Calculations on the Cl_Te defect in PtTe in R-3m (on 1 of 14 sublattice sites) with HSE06+D3(BJ) yield an energy of substitution of 0.73 eV.
With PBEsol, we obtain for the N_C defect in Si4CGe3 in Pmm2 (on 1 of 4 sublattice sites) an energy of substitution of -1.53 eV.
Calculations on the Re_Pd defect in atokite (Pd3Sn) (on 1 of 24 sublattice sites) with PBEsol yield an energy of substitution of 2.76 eV.
With r²SCAN, we obtain for the Rh_Mg defect in spinel magnesium orthosilicate (on 1 of 8 sublattice sites) an energy of substitution of 5.90 eV.
Calculations on rubidium substituting for potassium (site 1 of 2) in KSe (dipotassium diselenide) in P-62m (substituted fraction x = 1/18) with PBEsol yield an energy of substitution of 0.06 eV.
With PBEsol, we obtain for the S_P defect in Mo5B2P in Fmmm (on 1 of 4 sublattice sites) an energy of substitution of 1.24 eV.
With LDA, we obtain for S substituting for O (site 2 of 3) in Sr3Hf2O7 in Ccce (1 in 14) (remark: doubtful: it includes the strain energy of another functional's geometry) an energy of substitution of 2.78 eV.
Calculations on Pb substituting for In in Hf4In2BN in P-3m1 (1 in 8) with r²SCAN yield an energy of substitution of 0.17 eV.
With PBEsol, we obtain for the Te_S defect (site 1 of 3) in Cd2Zn4S3Se3 in P3m1 (on 1 of 12 sublattice sites) an energy of substitution of 0.73 eV.
Calculations on Sn substituting for In in Ag5ZnIn in P4/mmm (1 in 4) with r2SCAN+rVV10 yield an energy of substitution of 0.27 eV.
With r²SCAN, we obtain for the Ge_Ga defect (4-fold site) in KGa3 in F222 (on 1 of 18 sublattice sites) an energy of substitution of 0.67 eV.
With rVV10, we obtain for the Sb_Si defect (site 3 of 5) in Si5C in P2/m (on 1 of 20 sublattice sites) (remark: doubtful: it includes the strain energy of another functional's geometry) an energy of substitution of 1.13 eV.
Calculations on the Bi_Si defect (site 1 of 4) in ordered Ge0.75Si0.25 in P3m1 (on 1 of 12 sublattice sites) with PBEsol yield an energy of substitution of 1.12 eV.
Calculations on the Ge_Ga defect in ordered In0.75Ga0.25As in Amm2 (on 1 of 4 sublattice sites) with HSE06 (remark: doubtful: it includes the strain energy of another functional's geometry) yield an energy of substitution of 1.51 eV.
Calculations on the Sc_Ir defect in iridium in I4/mmm (on 1 of 36 sublattice sites) with r2SCAN+D3(BJ)-ATM+SOC yield an energy of substitution of -2.45 eV.
Calculations on the Ir_Ga defect in full-Heusler FeCo2Ga (on 1 of 8 sublattice sites) with PBEsol yield an energy of substitution of 1.54 eV.
With BEEF-vdW, we obtain for Sb substituting for Te in Pd2MnTe4 in I41/amd (1 in 16) (remark: doubtful: it includes the strain energy of another functional's geometry) an energy of substitution of 0.18 eV.
With HSE06, we obtain for Cu substituting for Cd in Ag2CdSiS4 in Pmn21 (1 in 4) (remark: doubtful: it includes the strain energy of another functional's geometry) an energy of substitution of 1.85 eV.
With r2SCAN+SOC, we obtain for the Mo_Au defect in B11 TiAu (on 1 of 16 sublattice sites) (remark: doubtful: it includes the strain energy of another functional's geometry) an energy of substitution of 2.01 eV.
Calculations on the Rb_Ba defect in Ba2HfTaO6 in Fm-3m (on 1 of 8 sublattice sites) with HSE06 yield an energy of substitution of 0.64 eV.
Calculations on the Hf_Ca defect (site 2 of 3) in Ca5AuSi2 in Fmmm (on 1 of 20 sublattice sites) with r²SCAN yield an energy of substitution of 0.87 eV.
With HSE06, we obtain for the Ga_Zn defect (next to 7 Ag, 2 Au and 3 Zn) in Au2Ag5Zn4 in C2/m (on 1 of 12 sublattice sites) an energy of substitution of 0.13 eV.
Calculations on the Se_O defect (4-fold site) in lutetium tantalate in P2/c (on 1 of 16 sublattice sites) with r²SCAN yield an energy of substitution of 5.61 eV.
Calculations on the Al_Ge defect in Pd6Ge2As in P31m (on 1 of 12 sublattice sites) with PET-MAD-S 1.6 (machine-learned potential) yield an energy of substitution of -1.01 eV.
With optB88-vdW, we obtain for the Au_Ni defect (next to 12 Ni) in Fe3Ni13 in P-6m2 (on 1 of 39 sublattice sites) (remark: doubtful: it includes the strain energy of another functional's geometry) an energy of substitution of 0.47 eV.
With LDA, we obtain for the Nb_W defect in ditungsten boride in I4/mcm (on 1 of 16 sublattice sites) (remark: doubtful: it includes the strain energy of another functional's geometry) an energy of substitution of -0.41 eV.
With PET-OMAD-S (machine-learned potential), we obtain for the Y_W defect in D019 WIr3 (on 1 of 6 sublattice sites) an energy of substitution of -0.59 eV.
With rVV10, we obtain for the Pt_Si defect in Nb3Si2 in P4/mbm (on 1 of 12 sublattice sites) (remark: doubtful: it includes the strain energy of another functional's geometry) an energy of substitution of 0.09 eV.
With r2SCAN+rVV10, we obtain for the Zn_Al defect in Ti4Al3 in Cmmm (on 1 of 12 sublattice sites) an energy of substitution of 0.29 eV.
Calculations on the Re_Si defect in ditantalum silicide in I4/mcm (on 1 of 8 sublattice sites) with PBEsol yield an energy of substitution of 2.16 eV.
Calculations on Br substituting for Cl (site 2 of 2) in SrTl2SnCl6 in R3 (1 in 18) with PBEsol yield an energy of substitution of 0.29 eV.
Calculations on the Hf_Ti defect (site 4 of 5) in Ti5VC2N4 in Cm (on 1 of 15 sublattice sites) with PBEsol yield an energy of substitution of 0.22 eV.